Computed values

Q: What does HSE06 give for a random alloy of Ge₂.₆₆₇Si₀.₃₃₃N₄ (P6₃/m, no. 176)?
A: The calculated band gap is 3.97 eV.

Task: estimate the HSE06 result for a random alloy of GaTe₀.₆₃₆S₀.₃₆₄ (P6₃/mmc, no. 194).
Answer: calculated band gap 1.52 eV